{"formula": "YSiO", "sg": "R-3m", "xc": "evGW0@PBEsol", "onset of strong absorption (10 per μm) [eV]": 2.257, "reflectance at 589 nm [%]": 32.81, "refractive index at 589 nm": 3.668, "extinction coefficient at 589 nm": 0.220, "refractive index at 193 nm": 1.536, "extinction coefficient at 193 nm": 1.543}
{"formula": "Au3Mg5", "sg": "Cmmm", "xc": "optPBE-vdW", "calculated band gap [eV]": 0.00}
{"formula": "AuAgW16", "sg": "C2/m", "xc": "PET-MAD-S 1.6 (machine-learned potential)", "bulk modulus [GPa]": 238}
{"formula": "IrLa2CaO6", "sg": "R-3", "xc": "DFT (PBEsol)", "density of states within about 0.2 eV of the Fermi level [states/eV per atom]": 0.502, "spin polarisation near the Fermi level [%]": -84.81, "shear modulus (Hill average) [GPa]": 43.55, "Young's modulus (Hill average) [GPa]": 116.8, "elastic constant C11 [GPa]": 216.8, "elastic constant C12 [GPa]": 110.4}